Calculated properties

Compound, Symmetry, Case, Theory, Remark, Electron band mass [m_0], experimental value
Li2O, #225, at 4.5 GPa, r2SCAN meta-GGA, -, 0.50, -
WMo2S6, #156, -, DFT (PBEsol), -, 0.59, -
GaAlN2, #156, "(0001) in-plane biaxial strain of +1.6%, no out-of-plane cell relaxation", r2SCAN meta-GGA, -, 0.26, -
vacancy-ordered double perovskite Rb2PtBr6, -, at the lattice parameters of K2PtBr6, DFT (PBE), -, 0.51, -
LaTaO4, #115, at 4.5 GPa, DFT (PBE), -, 0.83, -
Ga3AlAs4, #156, -, DFT-LDA, -, 0.06, -
InGaO3, #194, -, DFT (PBE), -, 0.18, -
InGaAlP3, #156, sheared by +3.6% between the [1-100] and [0001] axes, DFT (PBE), -, 0.11, -
GeSiO4, #216, at the lattice parameters of SnSiO4, SCAN, -, 0.36, -
YMn2O4, #15, +2% (001) biaxial strain, DFT (PBE), not the ground state, 1.08, -
TiSiC2, #156, -, DFT (PBE), -, 0.88, -
alpha-AlF3, -, at the lattice parameters of GaF3, r2SCAN meta-GGA, -, 0.55, -
Ti2SiO6, C2, -2% uniaxial strain along [001], DFT (PBEsol), doubtful, 1.78, -
19H-SiC, P3m1, +2.25% biaxial strain in the (11-20) plane, DFT (PBEsol), -, 0.41, unstrained SiC (phase not stated): electron mass = 0.6 m_e (mean value)
In3GaTeSe3, #156, -, r2SCAN+rVV10, -, 0.10, -
Sr2HfTiO6, #123, -, TPSS, doubtful, 0.67, -
Pb2TiMnO6, #225, -, PBEsol+U, not the ground state; doubtful, 0.48, -
o-HfO2, #29, "(001) in-plane biaxial strain of +2%, no out-of-plane cell relaxation", DFT (PBE), -, 1.86, -
pyrargyrite Ag3SbS3, #161, -0.8% (0001) biaxial strain, DFT (PBEsol), -, 0.42, -
VCoSi, F-43m, -, DFT (PBE), -, 0.35, -
RbCdF3, #221, -2.25% (110) biaxial strain, RPBE, -, 0.45, -
Hf2ZrTiO8, #35, -, MS2, doubtful, 1.45, -
CuAsF4, #166, -, DFT (PBE), -, 1.17, -
BaPbOS, #160, uniaxial strain ε = -2% along [0001], RPBE, -, 0.30, -